According to DFT-PBEsol, ordered Mg0.5Zn0.5O (space group R-3m) (+1.2% uniaxial strain along [0001]) has an electron band mass of 0.25 m_e.
According to PBEsol+U, AuCu2Cl3 (space group Cmc21) has an orientationally averaged effective hole mass (harmonic average) of 1.058 m_e.
At the DFT-PBE level, SnGe2 (space group I4/mmm) shows an electronic DOS in a window of about ±0.2 eV centered on the Fermi energy of 0.539 states/eV per atom, a mean carrier speed at the Fermi energy of 11.58 10⁵ m/s and a relative total energy (P3m1 phase taken as zero) of 190.0 meV/atom.
According to HSE06@PBE, elpasolite Cs2KInF6 (space group Fm-3m) has a theoretical VBM–CBM gap of 7.61 eV.
At the SCAN level, VCrSe2 (space group C2/m) (+2% biaxial strain in the (001) plane) shows an electronic DOS in a window of about ±0.4 eV centered on the Fermi energy of 0.265 states/eV per atom and a maximum local spin moment of 3.650 Bohr magnetons.
At the MACE-MPA-0 (machine-learned potential) level, ZnSnO3 (space group C2/m) shows a lowest zone-center optical phonon frequency (negative if imaginary) of 71.80 cm-1.
According to DFT-PBEsol, NiAs-type SnCu (space group P63/mmc) (+1% uniaxial strain along [0001]) (remark: without LO-TO splitting) has a highest optical phonon frequency at Γ of 226 cm-1.
According to PBE+D3(BJ), Mo3ReS8 (space group P-6m2) has an average volume per atom of 17.1 Å3/atom.
According to DFT-PBEsol, a sheet of As2Sb2S3Te2Se has an orientationally averaged effective hole mass (harmonic average) of 0.264 m_e.
At the non-SCC DFTB (tight binding) level, beta-quartz SiO2 (+2% uniaxial strain along [11-20]) shows an E_strain of 2.010 meV/atom and a uniaxial stress (tension positive) of 2.517 GPa.
According to DFT-PBEsol, TiMoN2 (space group R-3m) has an electronic DOS in a window of about ±0.2 eV centered on the Fermi energy of 0.540 states/eV per atom and a mean carrier speed at the Fermi energy of 5.434 10⁵ m/s.
According to DFT (LDA), AgCuNiSn (space group F-43m) has an average volume per atom of 14.4 Å3/atom.